When the (311) surface of Pt3Al (space group Pm-3m) (7.0 Å film) is calculated with HISS, the DOS within ~0.2 eV of E_F is 0.407 states/eV per atom.
We ran PBEsol on TaV2Co5(100) surface (space group I4/mmm) (7.2 Å thick layer) and found that its DOS within ~0.2 eV of E_F is 1.455 states/eV per atom.
When ordered ScP0.5As0.5(11-20) surface (space group P6_3/mmc) (9.4 Å thick layer) is calculated with r2SCAN, the DOS within ~0.2 eV of E_F is 0.208 states/eV per atom.
When Mg3PtPd(001) surface (space group Cmcm) (9.1 Å thick layer) is calculated with r2SCAN+SOC, the DOS within ~0.2 eV of E_F is 0.370 states/eV per atom.
We ran r2SCAN on Fe2Pt2Ni5 (space group C2/m) and found that its DOS within ~0.2 eV of E_F is 0.795 states/eV per atom, its spin polarization around the Fermi energy is -62.01 % and its largest atomic spin magnetic moment is 3.167 Bohr magnetons.
When ScAg8 (space group I4/mmm) is calculated with HISS, the DOS within ~0.2 eV of E_F is 0.330 states/eV per atom.
We ran HSE06 on ScTiO(110) surface (space group P4/nmm) (4.4 Å thick layer) and found that its DOS within ~0.2 eV of E_F is 0.398 states/eV per atom.
When CrMnRuSb(110) surface (space group F-43m) (6.5 Å thick layer) is calculated with PBEsol, the DOS within ~0.2 eV of E_F is 0.851 states/eV per atom and the largest atomic spin magnetic moment is 3.784 Bohr magnetons.
We ran LDA on TiPtPdAu (space group I-4m2) and found that its DOS within ~0.2 eV of E_F is 0.413 states/eV per atom and its mean Fermi velocity ⟨v_F⟩ is 4.602 10⁵ m/s.
When the (10-11) surface of Pt2PdIn4 (space group R-3m) (7.2 Å film) is calculated with LDA (remark: doubtful: the k-mesh, or the interpolation on it, may be too coarse), the DOS within ~0.2 eV of E_F is 0.416 states/eV per atom.
We ran r2SCAN+SOC on Y2IrSi2(010) surface (space group C2/m) (8.3 Å thick layer) and found that its DOS within ~0.2 eV of E_F is 0.583 states/eV per atom.
We ran PBEsol on TmPd2Si2(100) surface (space group I4/mmm) (6.1 Å thick layer) and found that its DOS within ~0.2 eV of E_F is 2.329 states/eV per atom, its spin polarization around the Fermi energy is -66.50 % and its largest atomic spin magnetic moment is 1.381 Bohr magnetons.
When NiAuAgIn2 (space group P3m1) is calculated with optB86b-vdW, the DOS within ~0.2 eV of E_F is 0.476 states/eV per atom.
When the (110) surface of LaTa2Fe3 (space group P4/mmm) (4.3 Å film) is calculated with AM05, the DOS within ~0.2 eV of E_F is 1.131 states/eV per atom, the spin polarization around the Fermi energy is -30.56 % and the largest atomic spin magnetic moment is 1.696 Bohr magnetons.
When ordered Hf0.5Zr0.5N(11-20) surface (space group P-6m2) (9.4 Å thick layer) is calculated with PBEsol, the DOS within ~0.2 eV of E_F is 0.516 states/eV per atom.
When Ca3Mg4Y2(0001) surface (space group P-3m1) (10.2 Å thick layer) is calculated with HSE06 (remark: doubtful), the DOS within ~0.2 eV of E_F is 0.879 states/eV per atom.
When Ca3InGa (space group Cmcm) is calculated with PBEsol, the DOS within ~0.2 eV of E_F is 0.533 states/eV per atom.
We ran PBEsol on PtPd2Te3Se3(11-20) surface (space group P3m1) (3.9 Å thick layer) and found that its DOS within ~0.2 eV of E_F is 0.443 states/eV per atom.
We ran r2SCAN+D3(BJ) on tin monoarsenide (space group P6_3/mmc) and found that its DOS within ~0.2 eV of E_F is 0.228 states/eV per atom and its mean Fermi velocity ⟨v_F⟩ is 11.08 10⁵ m/s.
When a (001) surface slab of Ta2Pt4Ni3 (film thickness ~8 Å, plane indexed on the ordered lattice, Pd replacing the outermost Ni atoms) is calculated with PBEsol+SOC, the DOS within ~0.2 eV of E_F is 0.850 states/eV per atom.
We ran r2SCAN+D3(BJ) on a sheet of PtNb2S6 (space group C2/m) (1 layer) and found that its DOS within ~0.2 eV of E_F is 0.133 states/eV per atom.
We ran r2SCAN on TiBi4(001) surface (space group C2/c) (6.8 Å thick layer) (remark: doubtful: the cells may differ in a second way, such as a distortion that only some of them made, so their differences needn't come from the stated change) and found that its DOS within ~0.2 eV of E_F is 0.405 states/eV per atom.
When MgRhCoSi (space group F-43m) is calculated with LDA, the DOS within ~0.2 eV of E_F is 0.464 states/eV per atom and the mean Fermi velocity ⟨v_F⟩ is 3.358 10⁵ m/s.
We ran r2SCAN on La4PdAg3 (space group P4/mmm) and found that its DOS within ~0.2 eV of E_F is 0.957 states/eV per atom.
When a (11-20) surface slab of Sc2InS (with a thickness of about 9 Å, orientation given in the ordered crystal's own axes) is calculated with LDA, the DOS within ~0.2 eV of E_F is 0.784 states/eV per atom.
We ran LDA on a (100) film of TaIr2Ga (about 8 Å thick ({110} on the underlying tetragonal axes)) (remark: doubtful) and found that its DOS within ~0.2 eV of E_F is 0.651 states/eV per atom.
When CoNiZnGe (space group F-43m) is calculated with HSE12s, the DOS within ~0.2 eV of E_F is 0.212 states/eV per atom, the spin polarization around the Fermi energy is -4.90 % and the largest atomic spin magnetic moment is 1.847 Bohr magnetons.
We ran HISS on V8Ru (space group I4/mmm) and found that its DOS within ~0.2 eV of E_F is 0.917 states/eV per atom.
We ran PBEsol on BaLa2Co (space group R-3m) and found that its DOS within ~0.2 eV of E_F is 0.907 states/eV per atom and its mean Fermi velocity ⟨v_F⟩ is 3.131 10⁵ m/s.
We ran LDA on AgSn(110) surface (space group I4/m) (22.5 Å thick layer) and found that its DOS within ~0.2 eV of E_F is 0.348 states/eV per atom.
When AgCu9 (space group Cmmm) is calculated with PBEsol, the DOS within ~0.2 eV of E_F is 0.304 states/eV per atom, the modulus of rigidity (Hill average) is 54.78 GPa, the E_VRH is 147.6 GPa, the VRH Poisson's ratio is 0.347, the aggregate compressional wave velocity V_P is 4.960 km s⁻¹ and the transverse sound velocity v_t of the polycrystalline aggregate is 2.402 km s⁻¹.
We ran r2SCAN on Fe3Co2(110) surface (space group P4/mmm) (5.9 Å thick layer) and found that its DOS within ~0.2 eV of E_F is 0.571 states/eV per atom, its spin polarization around the Fermi energy is -52.73 % and its largest atomic spin magnetic moment is 3.141 Bohr magnetons.